Simulation summary

PBEsol on HSE06 geometries gives the fluorine-hafnium pair (FO–HfY) in cubic Y2O3 (charge -2, spin 1, on the Y site with 6 O at a mean 2.28 Å, about C1 symmetry, nucleus: Y with 5 O at 2.26 to 2.34 Å and 1 F at 2.32 Å, 3.69 Å from the atom with the most spin) (remark: hardly checked against measurements for such a metal; the orbital term is left out, and may be large; the isotropic part lacks core polarization) an isotropic HFCC of ⁸⁹Y of -11.3 MHz and an A_dip(⁸⁹Y) (A∥ = A_iso + 2A_dip) of -0.91 MHz.